First-principles data

formula & system & theory & remark & initial-state ΔBE(O 1s) vs. the O mean in the defect-free film [eV] & initial-state contribution to the O 1s binding energy shift, referenced to the same atom with no defect present [eV] \\
\hline
amorphous InGaZnO4 of low density (5.53 g/cm³) & O atom (bonded to 2 In and 2 Zn; 2.82 Å from the defect) at an O vacancy holding one H (charge +1; as H on metal; the missing O was bonded to 1 In, 1 Ga and 2 Zn; nearest metals Ga at 1.9 Å, Zn at 2.0 Å, In at 2.3 Å, Zn at 2.6 Å and Ga at 3.5 Å) & r²SCAN & not checked against measurements; a learned potential made the glass; without the cell's charged background, about 0.2 eV higher per unit of positive charge; with the core hole its sign may differ & 0.75 & 0.38 \\